Computed values

tetragonal Ru4RhCoAl6 (space group P4mm), (001) in-plane biaxial strain of +1.5% / PET-OMat-S (machine-learned potential) / strain energy: 5.905 meV/atom / mean in-plane stress σ∥ (positive = tensile): 4.705 GPa
14H-SiC, (10-10) in-plane biaxial strain of +0.5% / GGA-PBE / strain energy: 0.839 meV/atom / mean in-plane stress σ∥ (positive = tensile): 2.626 GPa
monoclinic HfSSe (space group P2/m), -1% uniaxial strain parallel to [001] / PBE+D3(BJ) / strain energy: 0.953 meV/atom / longitudinal stress in uniaxial tension (+) or compression (−): -1.258 GPa
trigonal AlVC2 (space group P3m1), +2% (0001) biaxial strain, out-of-plane dimension fixed / PET-OMat-S (machine-learned potential) / strain energy: 13.67 meV/atom / mean in-plane stress σ∥ (positive = tensile): 9.220 GPa
monoclinic ordered NiGe0.125Si0.875 (space group Pm), +4.5% uniaxial strain parallel to [100] / GFN1-xTB (tight binding) (remark: doubtful: it relaxed to a cell whose proportions differ from the given one's by over 8%) / strain energy: 5.118 meV/atom / longitudinal stress in uniaxial tension (+) or compression (−): 3.074 GPa
tetragonal SnPbSeTe (space group P4/mmm), +1.5% uniaxial strain parallel to [001] / LDA / strain energy: 2.759 meV/atom / longitudinal stress in uniaxial tension (+) or compression (−): 1.974 GPa
orthorhombic ordered InP0.875As0.125 (space group Fmm2), (001) in-plane biaxial strain of +2% / PET-OMAD-S (machine-learned potential) / strain energy: 5.347 meV/atom / mean in-plane stress σ∥ (positive = tensile): 1.615 GPa
cubic Ba2AgSb (space group Fm-3m), (110) in-plane biaxial strain of +1% / PBE+D3(BJ) / strain energy: 1.366 meV/atom / mean in-plane stress σ∥ (positive = tensile): 0.612 GPa
orthorhombic BN (space group Fmm2), -2% uniaxial strain parallel to [010] / GFN1-xTB (tight binding) / strain energy: 0.137 meV/atom / longitudinal stress in uniaxial tension (+) or compression (−): -0.249 GPa
tetragonal ScTaO4 (space group I-4m2), -1.5% uniaxial strain parallel to [100] / PET-OMat-S (machine-learned potential) / strain energy: 2.860 meV/atom / longitudinal stress in uniaxial tension (+) or compression (−): -4.434 GPa
monoclinic ordered In2S1.5Se1.5 (space group P2/m), (001) in-plane biaxial strain of +1.5% / PBE+D3(BJ) / strain energy: 4.081 meV/atom / mean in-plane stress σ∥ (positive = tensile): 1.764 GPa
valentinite (Sb2O3), (001) in-plane biaxial strain of +4.5% / MACE-MPA-0 (machine-learned potential) / strain energy: 11.29 meV/atom / mean in-plane stress σ∥ (positive = tensile): 1.820 GPa
trigonal Ti3Ta3C4Si2 (space group P3m1), (10-10) in-plane biaxial strain of +1.5% / SevenNet-0 (machine-learned potential) / strain energy: 5.197 meV/atom / mean in-plane stress σ∥ (positive = tensile): 4.397 GPa
TiCl4 (space group P2/c), -2.4% biaxial strain in the (001) plane / rev-vdW-DF2 / strain energy: 2.759 meV/atom / mean in-plane stress σ∥ (positive = tensile): -0.646 GPa
δ-AuSn (space group P63/mmc), shear strain of +4.5% between the [0001] and [11-20] directions / PET-OMat-S (machine-learned potential) / strain energy: 3.167 meV/atom / tangential stress: 0.948 GPa
rock-salt AgCl (space group Fm-3m), +0.8% biaxial strain in the (111) plane / MACE-MPA-0 (machine-learned potential) / strain energy: 0.270 meV/atom / mean in-plane stress σ∥ (positive = tensile): 0.245 GPa